{"compound": "Mo₃Re₂S₁₀", "space_group": "Cm, #8", "system": "neutral V_Mo (site 1 of 3), 30-atom host supercell", "method": "r2SCAN+SOC", "remark": "doubtful: the average over energy may be far from the value at the Fermi level itself, and can even change the other way", "mean density of states in a window of roughly ±0.4 eV centred on EF [states/eV per atom]": 0.269}
{"compound": "RhZn2Ga", "space_group": "P63/mmc", "method": "HISS", "mean density of states in a window of roughly ±0.4 eV centred on EF [states/eV per atom]": 0.371}
{"compound": "Co3Ag2", "space_group": "P3m1", "method": "HSE", "mean density of states in a window of roughly ±0.4 eV centred on EF [states/eV per atom]": 0.289, "spin polarization near EF [%]": -21.05, "highest spin moment of any atom [μ_B]": 2.296}
{"compound": "In2AsSb", "space_group": "P4/nmm", "system": "S substituting for As, 1 in 8", "method": "GGA-PBEsol", "mean density of states in a window of roughly ±0.4 eV centred on EF [states/eV per atom]": 0.404}
{"compound": "ScTiNi4Al2", "space_group": "P4/mmm", "system": "In substituting for Al (14-fold site), 1 in 8", "method": "HSE", "mean density of states in a window of roughly ±0.4 eV centred on EF [states/eV per atom]": 0.436}
{"compound": "MoPd₅Cu₂", "space_group": "Fmmm, #69", "method": "optB86b-vdW", "mean density of states in a window of roughly ±0.4 eV centred on EF [states/eV per atom]": 0.782}
{"compound": "CoNi₈", "space_group": "I4/mmm, #139", "method": "GGA-PBEsol", "mean density of states in a window of roughly ±0.4 eV centred on EF [states/eV per atom]": 1.372, "spin polarization near EF [%]": -67.87, "highest spin moment of any atom [μ_B]": 1.794}
{"compound": "In₂AlF₆", "space_group": "C2/m, #12", "system": "O_F (2-fold site), 4.17% O substitution", "method": "r²SCAN", "mean density of states in a window of roughly ±0.4 eV centred on EF [states/eV per atom]": 0.022}
{"compound": "MgIn₂", "space_group": "C2/c, #15", "method": "HSE", "mean density of states in a window of roughly ±0.4 eV centred on EF [states/eV per atom]": 0.354}
{"compound": "Ti₂C", "space_group": "I4₁/amd, #141", "system": "Pb_Ti, site fraction 1/16", "method": "vdW-DF3-opt1", "mean density of states in a window of roughly ±0.4 eV centred on EF [states/eV per atom]": 0.601}
{"compound": "La₂ScRh₄Si₃", "space_group": "C222, #21", "system": "Ag_Rh (site 2 of 3), site fraction 1/12", "method": "r²SCAN", "mean density of states in a window of roughly ±0.4 eV centred on EF [states/eV per atom]": 0.592}
{"compound": "LaCu₄AsP₂", "space_group": "P4/nmm, #129", "system": "neutral Cuᵢ, 32-atom host supercell", "method": "vdW-DF-C09", "mean density of states in a window of roughly ±0.4 eV centred on EF [states/eV per atom]": 0.164}